Simulation summary

r²SCAN run on Mo₂CoRh (space group Pmmm) finished: ε2^inter(0.5 eV) = 84, ε2^inter(0.75 eV) = 87, ε2^inter(1 eV) = 69, ε2^inter(1.25 eV) = 53, ε2^inter(1.5 eV) = 51, ε2^inter(2 eV) = 39
r²SCAN run on Sc3Zr2In (space group Pmc21) finished: d ln μ/d ln V of the magnetic moment μ = -0.17, bulk modulus = 73.9 GPa
r²SCAN run on KNa₄SbO₅ (space group C2/m) finished: shortest Sb–O bond length = 1.99 angstrom, shortest Na–O bond length = 2.24 angstrom, shortest K–O bond length = 2.59 angstrom
r²SCAN run on Ir₃Cu₂ (space group R3̄m), 193Ir Mössbauer parameters finished: average Mössbauer isomer shift (IS) referenced to iridium metal = 0.25 mm/s